First-principles data

- Pd4Zn2GaSn (P4/mmm), Cd substituting for Zn (14-fold site), 1 in 8: PET-OMat-S (machine-learned potential) substitution energy E_sub 0.2 eV
- Mg₃SnSe₄ (I4̄2m, No. 121), (100)-oriented surface, film 6.1 angstroms in thickness: DFT-r2SCAN ionization energy 5.5 eV